DFT results

At the HSE06 level, Ti2TaNi (Ama2, no. 40) shows a density of states within about 0.2 eV of the Fermi energy of 0.469 states/eV per atom. According to MS2, B2 SnTe has a density of states within about 0.2 eV of the Fermi energy of 0.708 states/eV per atom and a Fermi-surface average of vF of 7.642 10⁵ m/s. According to rev-vdW-DF2, Ti2SnSe6 (P-31m, no. 162) (P = 0.5 GPa) has a density of states within about 0.2 eV of the Fermi energy of 0.401 states/eV per atom. According to mBEEF, CoNi2InSb (P3m1) (on the lattice of PdNi2InSb) has a density of states within about 0.2 eV of the Fermi energy of 0.753 states/eV per atom. According to AM05, Fe3Pt (Pm-3n, no. 223) (uud spin arrangement) has a density of states within about 0.2 eV of the Fermi energy of 1.184 states/eV per atom, a spin polarization P close to the Fermi level of -0.11 %, a maximum local spin moment of 2.661 μB and a total energy with respect to the ferromagnetically initialised state of 147.6 meV per Fe atom. When Fe3Pt (ordered fcc, Pm-3m) is measured, the ordered moment is 2.7 μB (for Fe). At the LAK level, CoCu (P3m1, no. 156) (P = 2 GPa) shows a density of states within about 0.2 eV of the Fermi energy of 0.423 states/eV per atom, a Fermi-surface average of vF of 6.075 10⁵ m/s, a spin polarization P close to the Fermi level of -38.84 % and a maximum local spin moment of 1.866 μB. At the r2SCAN level, InCdSb (R3m, no. 160) shows a density of states within about 0.2 eV of the Fermi energy of 0.395 states/eV per atom. At the PBEsol level, MnTiSb2 (P-3m1, no. 164) shows a density of states within about 0.2 eV of the Fermi energy of 0.821 states/eV per atom, a Fermi-surface average of vF of 2.987 10⁵ m/s, a spin polarization P close to the Fermi level of 5.29 %, a Voigt–Reuss–Hill shear modulus of 46.36 GPa, a Hill Young's modulus EH of 116.8 GPa and a C11 of 115.3 GPa. At the PBEsol level, Mn6ZnSn (Pm, no. 6) (P = 8 GPa) shows a density of states within about 0.2 eV of the Fermi energy of 1.155 states/eV per atom, a spin polarization P close to the Fermi level of -12.83 % and a maximum local spin moment of 2.068 μB. According to MS0, epsilon carbide (Fe3C) ((0001) plane strained biaxially by -2.25%, remaining dimensions unchanged) has a density of states within about 0.2 eV of the Fermi energy of 0.575 states/eV per atom, a spin polarization P close to the Fermi level of -20.95 % and a maximum local spin moment of 2.103 μB. According to PBEsol, Mo4Ir2PtAg (Pmm2, no. 25) (biaxial ε∥ = +2.25%, (001) plane) has a density of states within about 0.2 eV of the Fermi energy of 0.596 states/eV per atom, a strain energy per atom of 26.20 meV/atom and a mean in-plane stress (negative in compression) of 12.24 GPa. At the PBEsol level, Li2AgCl (Cmcm, no. 63) shows a density of states within about 0.2 eV of the Fermi energy of 0.139 states/eV per atom. At the rVV10 level, SnMoSSe3 (Pm, no. 6) shows a density of states within about 0.2 eV of the Fermi energy of 0.387 states/eV per atom. At the HSE06 level, PbGe3C2 (P3m1) (-1.5% biaxial strain in the (11-20) plane) shows a density of states within about 0.2 eV of the Fermi energy of 0.077 states/eV per atom. According to MS0, VO2 (C2/m, no. 12) (lattice fixed to that of MnO2) has a density of states within about 0.2 eV of the Fermi energy of 0.236 states/eV per atom, a spin polarization P close to the Fermi level of 100 % and a maximum local spin moment of 1.314 μB. According to HSE06, Ba4Pt2AuZn (P-6m2) has a density of states within about 0.2 eV of the Fermi energy of 0.552 states/eV per atom. At the WC level, InAuAs2 (C2/m, no. 12) (biaxial ε∥ = -1.6%, (001) plane) shows a density of states within about 0.2 eV of the Fermi energy of 0.249 states/eV per atom and a Fermi-surface average of vF of 8.785 10⁵ m/s. According to HSE06, LuNb2Al4 (I4/mmm, no. 139) has a density of states within about 0.2 eV of the Fermi energy of 0.300 states/eV per atom, a Voigt–Reuss–Hill shear modulus of 87.74 GPa, a Hill Young's modulus EH of 213.1 GPa, a C11 of 216.0 GPa, a C12 of 95.16 GPa and a C13 of 61.18 GPa. According to r2SCAN, Zr4TiAl3 (Fmmm, no. 69) has a density of states within about 0.2 eV of the Fermi energy of 0.649 states/eV per atom, a spin polarization P close to the Fermi level of -13.68 % and a maximum local spin moment of 1.190 μB. At the HSE06 level, MgHfPtZn (P42/mmc, no. 131) ((001) plane strained biaxially by +3.6%, remaining dimensions unchanged) shows a density of states within about 0.2 eV of the Fermi energy of 0.313 states/eV per atom, a strain energy per atom of 37.14 meV/atom and a mean in-plane stress (negative in compression) of 8.976 GPa. According to r2SCAN, Co3NiAl6 (Amm2, no. 38) has a density of states within about 0.2 eV of the Fermi energy of 0.211 states/eV per atom, a spin polarization P close to the Fermi level of 5.48 % and a maximum local spin moment of 1.071 μB. At the rev-vdW-DF2 level, BaTiP2 (R-3m, no. 166) shows a density of states within about 0.2 eV of the Fermi energy of 0.278 states/eV per atom and a Fermi-surface average of vF of 4.770 10⁵ m/s. At the rMS-RPBEl level, Ce2HfN2S2 (I4/mmm, no. 139) shows a density of states within about 0.2 eV of the Fermi energy of 1.171 states/eV per atom, a spin polarization P close to the Fermi level of 97.65 % and a maximum local spin moment of 0.894 μB. According to PBEsol, Fe2Pd2Ni3 (C2/m, no. 12) (biaxial ε∥ = -0.8%, (001) plane) has a density of states within about 0.2 eV of the Fermi energy of 0.956 states/eV per atom, a spin polarization P close to the Fermi level of -69.92 %, a maximum local spin moment of 2.801 μB, a strain energy per atom of 1.430 meV/atom and a mean in-plane stress (negative in compression) of -2.308 GPa.